crystal	functional	remark	result
P21/m HfSe3(001) on Pcca BiGaO3(001)	r2SCAN+rVV10	-	work of separation (WoS) 0.297 J m⁻²; minimum interfacial distance 2.93 Å; interfacial dipole energy -0.256 eV
Au(111)/KLuS2(0001) junction	r2SCAN+rVV10	this method failed a lab check: work of separation	work of separation (WoS) 0.479 J m⁻²
Ta2C(01-11)/Ag(110) junction, coincidence cell 3	r2SCAN+rVV10	-	work of separation (WoS) 2.30 J m⁻²; minimum interfacial distance 2.29 Å; ΔΦ (Ta2C relative to Ag) 0.292 eV
Fm-3m SrS(100) on Fm-3m PbSe(100), fit 2	r2SCAN+rVV10	-	work of separation (WoS) 0.435 J m⁻²; minimum interfacial distance 2.97 Å; interfacial dipole energy -0.672 eV
Ba3SnO(110)/Mo(110) junction	r2SCAN+rVV10	-	work of separation (WoS) 1.32 J m⁻²; minimum interfacial distance 2.83 Å; ΔΦ (Ba3SnO relative to Mo) -2.95 eV
HfC(100)/TaSi2(10-10) junction	r2SCAN+rVV10	-	work of separation (WoS) 2.78 J m⁻²; minimum interfacial distance 1.95 Å; ΔΦ (HfC relative to TaSi2) 0.260 eV
Fm-3m Al(110) on Pnma YScO3(100), fit 2	r2SCAN+rVV10	this method failed a lab check: work of separation	work of separation (WoS) 1.62 J m⁻²
Hf(10-10)/BaGeF6(01-12) junction	r2SCAN+rVV10	this method failed a lab check: work of separation	work of separation (WoS) 1.73 J m⁻²
AgGaSe2(110)/Bi2Al4O9(100) junction	r2SCAN+rVV10	-	work of separation (WoS) 0.776 J m⁻²; minimum interfacial distance 1.85 Å; interfacial dipole energy 1.89 eV
RuSb2(010)/Rb2PtCl6(100) junction, coincidence cell 4	r2SCAN+rVV10	-	work of separation (WoS) 0.189 J m⁻²; minimum interfacial distance 2.53 Å; interfacial dipole energy 1.01 eV
P63/mmc LaSeF(0001) on P63/mmc MoSe2(0001)	r2SCAN+rVV10	-	work of separation (WoS) 0.223 J m⁻²; minimum interfacial distance 3.37 Å; interfacial dipole energy -0.0835 eV
Ar(111)/ZnO(0001)A junction, coincidence cell 2	r2SCAN+rVV10	-	work of separation (WoS) 0.198 J m⁻²; minimum interfacial distance 3.22 Å; interfacial dipole energy -0.246 eV